SrYPt2Zn2 (space group P-3m1, No. 164); r2SCAN meta-GGA; hyperbolic window width 0.00 eV; mean ε2 over 800–2500 nm (interband only, no Drude term) 20
Y6Ni2Cu (space group Immm, No. 71); r2SCAN meta-GGA; hyperbolic window width 0.00 eV; mean ε2 over 800–2500 nm (interband only, no Drude term) 39
ScSi3 (space group Cmcm, No. 63); r2SCAN meta-GGA; hyperbolic window width 0.00 eV; mean ε2 over 800–2500 nm (interband only, no Drude term) 31
La3In4Si (space group I4/mcm); r2SCAN meta-GGA; hyperbolic window width 0.00 eV; mean ε2 over 800–2500 nm (interband only, no Drude term) 41
PtAg2Ga8 (space group C2/m); r2SCAN meta-GGA; hyperbolic window width 0.00 eV; mean ε2 over 800–2500 nm (interband only, no Drude term) 57
Ba7Bi2AsO2 (space group I4/mmm, No. 139); r2SCAN+rVV10; hyperbolic window width 0.15 eV; mean ε2 over 800–2500 nm (interband only, no Drude term) 3.1
BaPd2Zn2 (space group I4/mmm, No. 139); r2SCAN meta-GGA; hyperbolic window width 0.00 eV; mean ε2 over 800–2500 nm (interband only, no Drude term) 40
La2ZnGa (space group P4/mmm, No. 123); r2SCAN meta-GGA; hyperbolic window width 0.00 eV; mean ε2 over 800–2500 nm (interband only, no Drude term) 37
Sr2Zn3Al4Ge (space group P-4m2, No. 115); r2SCAN meta-GGA; hyperbolic window width 0.00 eV; mean ε2 over 800–2500 nm (interband only, no Drude term) 33
Sc6As3SeS2 (space group C2/m, No. 12); r2SCAN meta-GGA; hyperbolic window width 0.00 eV; mean ε2 over 800–2500 nm (interband only, no Drude term) 2.1
MgTi (space group P4/nmm, No. 129); r2SCAN meta-GGA; hyperbolic window width 0.00 eV; mean ε2 over 800–2500 nm (interband only, no Drude term) 42
Ba2MgAu3Ge4 (space group P-4m2, No. 115); r2SCAN meta-GGA; hyperbolic window width 0.00 eV; mean ε2 over 800–2500 nm (interband only, no Drude term) 27